Computed values

Compound; System; Functional; Remark; avg. d(In–N_amine) [Å]; Mean bond length from In to the ligand's alcohol OH [Å]; Average In–OH₂ bond length [Å]; Number of hydrogen bonds accepted from the solute by outer-shell water molecules; Number of H-bonds accepted by the solute from the outer waters
[In(C₂H₇NO)(H₂O)₄]3+ in water; "octahedral, singlet, ligand bound by 1 alcohol OH and 1 amine N, protonated at coordinated alcohol O; ligand, in any protonation state: ethanolamine"; B3LYP-D4/C-PCM with 12 explicit outer waters; a structure keeps a stray imaginary mode; 2.231; 2.268; 2.195; 10; 1